First-principles data

Task: estimate the r2SCAN result for LaC<sub>2</sub> in I4/mmm (with the lattice vectors of EuC<sub>2</sub>) (remark: without LO-TO splitting).
Answer: highest Γ-point phonon frequency 1698 cm^-1

Task: estimate the PBEsol result for NbZnF<sub>6</sub> in P312 (at a pressure of 20 GPa) (remark: without LO-TO splitting).
Answer: highest Γ-point phonon frequency 676 cm^-1

Task: estimate the r2SCAN result for AlNi<sub>7</sub> in I4/mmm (+1.5% (100) biaxial strain) (remark: without LO-TO splitting).
Answer: highest Γ-point phonon frequency 339 cm^-1

Q: What does PET-MAD-S 1.6 (machine-learned potential) give for ordered Mg<sub>0.4</sub>Cd<sub>0.6</sub>S<sub>0.2</sub>Se<sub>0.8</sub> in R3m (remark: without LO-TO splitting)?
A: The highest Γ-point phonon frequency is 337 cm^-1.

Q: What does r²SCAN+D3(BJ) give for AlKRbF<sub>5</sub> in Pmmm ([010]–[100] shear strain: +4.5%) (remark: without LO-TO splitting)?
A: The highest Γ-point phonon frequency is 639 cm^-1.

Q: What does PBEsol give for GaAuS<sub>2</sub> in I-42d (with the lattice vectors of AgGaS<sub>2</sub>) (remark: without LO-TO splitting)?
A: The highest Γ-point phonon frequency is 354 cm^-1.

Q: What does optB88-vdW give for Sn<sub>2</sub>HfS<sub>6</sub> in R-3 (at a pressure of 2 GPa) (remark: without LO-TO splitting)?
A: The highest Γ-point phonon frequency is 326 cm^-1.

Task: estimate the HISS result for SrCa2F6 in P-31m (+1.6% biaxial strain in the (0001) plane) (remark: without LO-TO splitting).
Answer: highest Γ-point phonon frequency 385 cm^-1

Task: estimate the SevenNet-l3i5 (machine-learned potential) result for Cd<sub>3</sub>SnSSe<sub>3</sub> in R3m (at a pressure of 1.5 GPa) (remark: without LO-TO splitting).
Answer: highest Γ-point phonon frequency 210 cm^-1

Q: What does r2SCAN give for In5N2PAs2 in R3m (+1.6% biaxial strain in the (0001) plane) (remark: without LO-TO splitting)?
A: The highest Γ-point phonon frequency is 525 cm^-1.

Task: estimate the HSE06+D3(BJ) result for Pt<sub>2</sub>ZrSe<sub>6</sub> in P-3m1 (remark: without LO-TO splitting).
Answer: highest Γ-point phonon frequency 282 cm^-1

Task: estimate the HSE06 result for HfTiSb in I4/mmm (remark: without LO-TO splitting).
Answer: highest Γ-point phonon frequency 229 cm^-1

Q: What does MACE-MPA-0 (machine-learned potential) give for Au<sub>3</sub>PdTi<sub>2</sub> in P4mm (remark: without LO-TO splitting)?
A: The highest Γ-point phonon frequency is 235 cm^-1.

Task: estimate the PBEsol result for ordered Ta<sub>0.5</sub>Nb<sub>0.5</sub>As<sub>0.5</sub>P<sub>0.5</sub> in Pc (+0.5% (010) biaxial strain) (remark: without LO-TO splitting).
Answer: highest Γ-point phonon frequency 376 cm^-1

Task: estimate the r2SCAN result for SnSTe in F-43m (remark: without LO-TO splitting).
Answer: highest Γ-point phonon frequency 299 cm^-1

Task: estimate the MACE-MPA-0 (machine-learned potential) result for Cu<sub>2</sub>InNi in I-4m2 (with the lattice vectors of NiAgCu<sub>2</sub>) (remark: without LO-TO splitting).
Answer: highest Γ-point phonon frequency 227 cm^-1